{"formula": "tetragonal InAuAt₄", "sg": "I-4, #82", "xc": "DFT (PBEsol)", "average electron effective mass [m₀]": 0.11}